[rev-vdW-DF2//r²SCAN+rVV10] W (110), bare, reaction Hf(NMe2)4 → Hf(NMe2)3* + NMe2* (Hf(NMe2)4 = tetrakis(dimethylamido)hafnium) at a full inhibitor layer of octylphosphonic acid (bound by OctPO3H2 → PC8H18O3* + ½ H2; 5.4 per nm²), less one molecule per cell,, in-plane cell area 1.48 nm² (remark: not checked against measurements; a surface atom is drawn up, over an unknown barrier; from a constrained structure, not a true saddle; the inhibitors move aside, over an unknown barrier; the reference layer relaxed to a lower form): transition-state energy referenced to the reactants at infinite separation = 9.90 eV, activation energy from the adsorbed state = 10.38 eV, ΔE_TS = E_TS(with inhibitor) − E_TS(without inhibitor), best site on each surface = 12.90 eV
[HSE06-D3(BJ)//r²SCAN+rVV10] amorphous HfO2 with 6.7 OH per nm², reaction O-H* + Hf(MeCp)2Me(OMe) → O-Hf(MeCp)2(OMe)* + CH4 (Hf(MeCp)2Me(OMe) = methoxo(methyl)bis(methylcyclopentadienyl)hafnium) at a full inhibitor layer of ethanol (bound by EtOH + OH* → C2H5O* + H2O; 5.9 per nm²), less one molecule per cell,, 1.19 nm² cell (remark: not checked against measurements; a spectator ligand has slipped on or left its metal; one patch of a glass that a learned potential made): transition-state energy referenced to the reactants at infinite separation = 1.50 eV, activation energy from the adsorbed state = 2.53 eV, ΔE_TS = E_TS(with inhibitor) − E_TS(without inhibitor), best site on each surface = 2.17 eV, reaction energy with the products still adsorbed, referenced to the separated reactants = -0.32 eV, ΔE_rxn (separated reactants → separated products) = -0.40 eV
[HSE06-D3(BJ)//r²SCAN+rVV10] methyl-terminated amorphous SiO2 with residual OH (2.8 Si-CH3 and 1.4 OH per nm²), a model of SiOCH, reaction O-H* + Al(iBu)3 → O-Al(iBu)2* + isobutane (Al(iBu)3 = triisobutylaluminium) at a full inhibitor layer of (dimethylamino)trimethylsilane (bound by SiMe3(NMe2) + H* → SiC3H9* + C2H7N; 0.7 per nm²), in-plane cell area 1.45 nm² (remark: not checked against measurements; one patch of a glass that a learned potential made; the slab may have a lower form): transition-state energy referenced to the reactants at infinite separation = 0.61 eV, activation energy from the adsorbed state = 1.59 eV, ΔE_TS = E_TS(with inhibitor) − E_TS(without inhibitor), best site on each surface = 1.73 eV, reaction energy with the products still adsorbed, referenced to the separated reactants = -1.90 eV, ΔE_rxn (separated reactants → separated products) = -1.52 eV
[r²SCAN+rVV10] pristine TiN(100), reaction [C4H9S]* + AlH3(NMe3) → H* + [C4H9S]AlH2(NMe3) (AlH3(NMe3) = trihydrido(trimethylamine)aluminium) at a full inhibitor layer of butanethiol (bound by BuSH → C4H9S* + ½ H2; 5.6 per nm²), less one molecule per cell,, in-plane cell area 1.78 nm² (remark: not checked against measurements; from a constrained structure, not a true saddle; the products lie above the transition state; the reference layer relaxed to a lower form; the top may be a constrained point on the way into the layer): transition-state energy referenced to the reactants at infinite separation = 0.06 eV